First-principles data

polar o-ZrO2 with 6.25% of the cations replaced by Ga and 1.56% of the O sites left vacant as compensation, Zr30Ga2O63 SQS (one configuration), (001) film, in-plane strain +3% biaxial, single domain, long axis labelled 1, polarization axis labelled 3 with its sense taken from the fluorite parent by DFT-PBEsol (remark: not checked against measurements; the polar phase is strongly distorted) -> elastic tensor component C44 64 GPa, elastic tensor component C55 18 GPa, elastic tensor component C66 60 GPa
polar o-HfO2 with 6.25% of the cations replaced by Y and 1.56% of the O sites left vacant as compensation, Hf30Y2O63 SQS (one configuration), (001) film, in-plane strain +1% biaxial, single domain, long axis labelled 1, polarization axis labelled 3 with its sense taken from the fluorite parent by DFT (LDA) (remark: not checked against measurements) -> elastic tensor component C44 88 GPa, elastic tensor component C55 84 GPa, elastic tensor component C66 119 GPa
polar orthorhombic Hf0.5Zr0.5O2 (space group 29) with a cation-site Ce fraction of 12.5%, Hf14Zr14Ce4O64 SQS (one configuration), (001) film, in-plane strain 0% biaxial, single domain, long axis labelled 1, polarization axis labelled 3 with its sense taken from the fluorite parent by DFT-PBEsol (remark: not checked against measurements) -> elastic tensor component C44 79 GPa, elastic tensor component C55 77 GPa, elastic tensor component C66 111 GPa
polar o-ZrO2 with 3.12% of the cations replaced by Sr and 1.56% of the O sites left vacant as compensation, unstressed, one Zr31SrO63 special quasi-random structure, single-domain, long axis labelled 1, positive 3 along the polarization relative to the fluorite parent phase by hybrid DFT (HSE06) (remark: not checked against measurements) -> elastic tensor component C44 85 GPa, elastic tensor component C55 74 GPa, elastic tensor component C66 109 GPa
noncentrosymmetric orthorhombic Pca2₁ polymorph of Hf0.5Zr0.5O2, Hf16Zr16O64 SQS (one configuration), (011) film, in-plane strain +2% biaxial, single domain, long axis labelled 1, polarization axis labelled 3 with its sense taken from the fluorite parent by r2SCAN+rVV10 (remark: not checked against measurements) -> elastic tensor component C44 89 GPa, elastic tensor component C55 76 GPa, elastic tensor component C66 119 GPa
HfO2 (polar orthorhombic, Pca2_1) co-doped with Al on 12.5% and Ce on 6.25% of cation sites, with charge-compensating vacancies on 3.12% of the O sublattice, unstressed, one Hf26Al4Ce2O62 special quasi-random structure, single-domain, long axis labelled 1, positive 3 along the polarization relative to the fluorite parent phase by DFT (LDA) (remark: not checked against measurements) -> elastic tensor component C44 78 GPa, elastic tensor component C55 51 GPa, elastic tensor component C66 95 GPa
oxygen-deficient ferroelectric o-phase ZrO2 (Pca2_1), uncompensated, O-site vacancy fraction 4.69%, σ = 0, Zr32O61 simulation cell, monodomain, direction 1 = longest axis, direction 3 = +P defined from the fluorite structure by hybrid DFT (HSE06) (remark: not checked against measurements) -> elastic tensor component C44 88 GPa, elastic tensor component C55 84 GPa, elastic tensor component C66 123 GPa
polar o-Hf0.5Zr0.5O2 with 3.12% of the cations replaced by Mn and 1.56% of the O sites left vacant as compensation, unstressed, one Zr16Hf15MnO63 special quasi-random structure, single-domain, long axis labelled 1, positive 3 along the polarization relative to the fluorite parent phase by DFT (LDA) (remark: not checked against measurements) -> elastic tensor component C44 83 GPa, elastic tensor component C55 88 GPa, elastic tensor component C66 125 GPa
polar o-ZrO2 with 12.5% of the cations replaced by Dy and 3.12% of the O sites left vacant as compensation, unstressed, one Zr28Dy4O62 special quasi-random structure, single-domain, long axis labelled 1, positive 3 along the polarization relative to the fluorite parent phase by hybrid DFT (HSE06) (remark: not checked against measurements; a more distorted form of the stress-free polar phase is lower) -> elastic tensor component C44 72 GPa, elastic tensor component C55 63 GPa, elastic tensor component C66 96 GPa
polar orthorhombic (Pca21) Hf0.5Zr0.5O2 with La on 6.25% of the cation sites and compensating vacancies on 1.56% of the O sites, (001) film at -3% biaxial strain, one quasi-random Hf15Zr15La2O63 cell, single domain, axis 1 the long one and 3 along the polarization as counted from fluorite by DFT-PBEsol (remark: not checked against measurements) -> elastic tensor component C44 84 GPa, elastic tensor component C55 89 GPa, elastic tensor component C66 129 GPa
polar o-ZrO2 with 9.38% of the cations replaced by Ba and 4.69% of the O sites left vacant as compensation, unstressed, one Zr29Ba3O61 special quasi-random structure, single-domain, long axis labelled 1, positive 3 along the polarization relative to the fluorite parent phase by DFT-PBEsol (remark: not checked against measurements; the polar phase is strongly distorted) -> elastic tensor component C44 67 GPa, elastic tensor component C55 46 GPa, elastic tensor component C66 55 GPa
polar orthorhombic (Pca21) ZrO2 with Gd on 3.12% of the cation sites and F on 1.56% of the anion sites, unstressed, one Zr31GdO63F special quasi-random structure, single-domain, long axis labelled 1, positive 3 along the polarization relative to the fluorite parent phase by hybrid DFT (HSE06) (remark: not checked against measurements) -> elastic tensor component C44 88 GPa, elastic tensor component C55 80 GPa, elastic tensor component C66 118 GPa
ZrO2 (polar orthorhombic, Pca2_1) co-doped with La on 6.25% and Si on 3.12% of cation sites, with charge-compensating vacancies on 1.56% of the O sublattice, unstressed, one Zr29La2SiO63 special quasi-random structure, single-domain, long axis labelled 1, positive 3 along the polarization relative to the fluorite parent phase by r2SCAN+rVV10 (remark: not checked against measurements) -> elastic tensor component C44 33 GPa, elastic tensor component C55 52 GPa, elastic tensor component C66 66 GPa
polar o-ZrO2 with 6.25% of the cations replaced by Ca and 3.12% of the O sites left vacant as compensation, unstressed, one Zr30Ca2O62 special quasi-random structure, single-domain, long axis labelled 1, positive 3 along the polarization relative to the fluorite parent phase by hybrid DFT (HSE06) (remark: not checked against measurements; the polar phase is strongly distorted) -> elastic tensor component C44 72 GPa, elastic tensor component C55 57 GPa, elastic tensor component C66 81 GPa
polar o-HfO2 with 12.5% of the cations replaced by Fe and 3.12% of the O sites left vacant as compensation, unstressed, one Hf28Fe4O62 special quasi-random structure, single-domain, long axis labelled 1, positive 3 along the polarization relative to the fluorite parent phase by r2SCAN+rVV10 (remark: not checked against measurements) -> elastic tensor component C44 78 GPa, elastic tensor component C55 65 GPa, elastic tensor component C66 94 GPa
polar o-HfO2 with 6.25% of the cations replaced by La and 1.56% of the O sites left vacant as compensation, Hf30La2O63 SQS (one configuration), (001) film, in-plane strain +2% biaxial, single domain, long axis labelled 1, polarization axis labelled 3 with its sense taken from the fluorite parent by DFT (r2SCAN) (remark: not checked against measurements) -> elastic tensor component C44 82 GPa, elastic tensor component C55 44 GPa, elastic tensor component C66 88 GPa
polar o-ZrO2 with 3.12% of the cations replaced by Mg and 1.56% of the O sites left vacant as compensation, Zr31MgO63 SQS (one configuration), (111) film, in-plane strain +1% biaxial, single domain, long axis labelled 1, polarization axis labelled 3 with its sense taken from the fluorite parent by DFT (r2SCAN) (remark: not checked against measurements) -> elastic tensor component C44 76 GPa, elastic tensor component C55 64 GPa, elastic tensor component C66 101 GPa
polar orthorhombic (Pca21) Hf0.5Zr0.5O2 with V on 12.5% of the cation sites and N on 6.25% of the anion sites, stress-free, one quasi-random Hf14Zr14V4O60N4 cell, single domain, axis 1 the long one and 3 along the polarization as counted from fluorite by r2SCAN+rVV10 (remark: not checked against measurements) -> elastic tensor component C44 77 GPa, elastic tensor component C55 43 GPa, elastic tensor component C66 91 GPa
polar o-HfO2 with 6.25% of the cations replaced by Ni and 3.12% of the O sites left vacant as compensation, unstressed, one Hf30Ni2O62 special quasi-random structure, single-domain, long axis labelled 1, positive 3 along the polarization relative to the fluorite parent phase by hybrid DFT (HSE06) (remark: not checked against measurements) -> elastic tensor component C44 84 GPa, elastic tensor component C55 78 GPa, elastic tensor component C66 108 GPa
polar o-Hf0.5Zr0.5O2 with 12.5% of the cations replaced by Y and 3.12% of the O sites left vacant as compensation, Hf14Zr14Y4O62 SQS (one configuration), (111) film, in-plane strain 0% biaxial, single domain, long axis labelled 1, polarization axis labelled 3 with its sense taken from the fluorite parent by r2SCAN+rVV10 (remark: not checked against measurements) -> elastic tensor component C44 73 GPa, elastic tensor component C55 63 GPa, elastic tensor component C66 99 GPa
Y:HfO2 (polar Pca2_1, 12.5% cation substitution, adjacent cation planes ⊥ a filled in sequence, compensating vacancies on 3.12% of O sites), σ = 0, Hf28Y4O62 simulation cell, monodomain, direction 1 = longest axis, direction 3 = +P defined from the fluorite structure by hybrid DFT (HSE06) (remark: not checked against measurements) -> elastic tensor component C44 78 GPa, elastic tensor component C55 69 GPa, elastic tensor component C66 100 GPa
polar orthorhombic (Pca21) HfO2 with In on 6.25% of the cation sites and compensating vacancies on 1.56% of the O sites, (001) film at -2% biaxial strain, one quasi-random Hf30In2O63 cell, single domain, axis 1 the long one and 3 along the polarization as counted from fluorite by DFT (r2SCAN) (remark: not checked against measurements) -> elastic tensor component C44 94 GPa, elastic tensor component C55 96 GPa, elastic tensor component C66 138 GPa
polar orthorhombic (Pca21) Hf0.25Zr0.75O2 with uncompensated vacancies on 6.25% of the O sites, stress-free, one quasi-random Zr24Hf8O60 cell, single domain, axis 1 the long one and 3 along the polarization as counted from fluorite by hybrid DFT (HSE06) (remark: not checked against measurements) -> elastic tensor component C44 88 GPa, elastic tensor component C55 85 GPa, elastic tensor component C66 124 GPa
polar o-Hf0.5Zr0.5O2 with 12.5% of the cations replaced by B and 3.12% of the O sites left vacant as compensation, unstressed, one Hf14Zr14B4O62 special quasi-random structure, single-domain, long axis labelled 1, positive 3 along the polarization relative to the fluorite parent phase by DFT (r2SCAN) (remark: not checked against measurements) -> elastic tensor component C44 62 GPa, elastic tensor component C55 56 GPa, elastic tensor component C66 67 GPa
polar o-HfO2 with 6.25% of the cations replaced by Sc and 1.56% of the O sites left vacant as compensation, Hf30Sc2O63 SQS (one configuration), (001) film, in-plane strain 0% biaxial, single domain, long axis labelled 1, polarization axis labelled 3 with its sense taken from the fluorite parent by DFT-PBEsol (remark: not checked against measurements) -> elastic tensor component C44 85 GPa, elastic tensor component C55 85 GPa, elastic tensor component C66 122 GPa
polar o-ZrO2 with 3.12% of the cations replaced by Ca and 1.56% of the O sites left vacant as compensation, Zr31CaO63 SQS (one configuration), (001) film, in-plane strain -1% biaxial, single domain, long axis labelled 1, polarization axis labelled 3 with its sense taken from the fluorite parent by DFT (LDA) (remark: not checked against measurements) -> elastic tensor component C44 83 GPa, elastic tensor component C55 88 GPa, elastic tensor component C66 124 GPa
polar o-ZrO2 with 9.38% of the cations replaced by Co and 4.69% of the O sites left vacant as compensation, unstressed, one Zr29Co3O61 special quasi-random structure, single-domain, long axis labelled 1, positive 3 along the polarization relative to the fluorite parent phase by DFT (r2SCAN) (remark: not checked against measurements) -> elastic tensor component C44 64 GPa, elastic tensor component C55 65 GPa, elastic tensor component C66 86 GPa
ZrO2 (polar orthorhombic, Pca2_1) co-doped with Y on 6.25% and Ce on 3.12% of cation sites, with charge-compensating vacancies on 1.56% of the O sublattice, unstressed, one Zr29Y2CeO63 special quasi-random structure, single-domain, long axis labelled 1, positive 3 along the polarization relative to the fluorite parent phase by DFT (r2SCAN) (remark: not checked against measurements) -> elastic tensor component C44 77 GPa, elastic tensor component C55 71 GPa, elastic tensor component C66 102 GPa
polar o-HfO2 with 3.12% of the cations replaced by Ca and 1.56% of the O sites left vacant as compensation, Hf31CaO63 SQS (one configuration), (001) film, in-plane strain -2% biaxial, single domain, long axis labelled 1, polarization axis labelled 3 with its sense taken from the fluorite parent by DFT (r2SCAN) (remark: not checked against measurements) -> elastic tensor component C44 96 GPa, elastic tensor component C55 97 GPa, elastic tensor component C66 141 GPa
polar orthorhombic (Pca21) HfO2 with La on 6.25% of the cation sites and Nb on 6.25% of the cation sites, (001) film at -2% biaxial strain, one quasi-random Hf28La2Nb2O64 cell, single domain, axis 1 the long one and 3 along the polarization as counted from fluorite by r2SCAN+rVV10 (remark: not checked against measurements) -> elastic tensor component C44 95 GPa, elastic tensor component C55 100 GPa, elastic tensor component C66 146 GPa
polar o-HfO2 with 3.12% of the cations replaced by Sr and 1.56% of the O sites left vacant as compensation, Hf31SrO63 SQS (one configuration), (001) film, in-plane strain +3% biaxial, single domain, long axis labelled 1, polarization axis labelled 3 with its sense taken from the fluorite parent by r2SCAN+rVV10 (remark: not checked against measurements) -> elastic tensor component C44 82 GPa, elastic tensor component C55 42 GPa, elastic tensor component C66 89 GPa
polar o-Hf0.5Zr0.5O2 with 6.25% of the cations replaced by Sc and 1.56% of the O sites left vacant as compensation, Hf15Zr15Sc2O63 SQS (one configuration), (001) film, in-plane strain 0% biaxial, single domain, long axis labelled 1, polarization axis labelled 3 with its sense taken from the fluorite parent by r2SCAN+rVV10 (remark: not checked against measurements) -> elastic tensor component C44 86 GPa, elastic tensor component C55 87 GPa, elastic tensor component C66 122 GPa